Calculated properties

H loss from adsorbed CH3CH2I to give CH2CH2I* and H* on Mo(110) after preadsorption of 2.3 C5H5 per nm² (1.75 nm² surface supercell) was studied in r2SCAN+rVV10//rev-vdW-DF2 (remark: the same calculation in rev-vdW-DF2 missed its lab check on clean surfaces' barriers; the clean surface's value is doubtful; the saddle is mainly another motion than the bond's breaking; the clean surface's cell may differ in width; further bonds break past the saddle), where its energy of the transition state less that on the clean surface, both relative to the gas equals 0.27 eV.
the reaction IrCl3* → IrCl2* + Cl* on Ir(111) precovered with 21.3 B per nm² (1.03 nm² cell) was studied in rev-vdW-DF2 (remark: this method missed its lab check on clean surfaces' barriers; the barrier may be too high, as the path starts above the reactants' lowest state; the saddle has no imaginary mode on a rigid slab; the surface itself rearranges; the search may have missed a lower arrangement of the layer; the clean surface's value is doubtful), where its energy of the transition state less that on the clean surface, both relative to the gas equals -0.99 eV.
the reaction Ru(C2H5)Cp(CO)2* → RuCp(CO)2* + C2H5* on Ru(10-15) precovered with 4.1 C2H5 per nm² (1.69 nm² surface supercell) was studied in rev-vdW-DF2 (remark: this method missed its lab check on clean surfaces' barriers; it binds differently on the clean surface), where its energy of the transition state less that on the clean surface, both relative to the gas equals 1.08 eV.
the reaction Rh(EtCp)(CO)2* → Rh(EtCp)(CO)* + CO* on Rh(111) precovered with 1.3 (EtCp) per nm² (1.57 nm² surface supercell) was studied in RPBE//rev-vdW-DF2 (remark: the clean surface's value is doubtful), where its energy of the transition state less that on the clean surface, both relative to the gas equals 0.45 eV.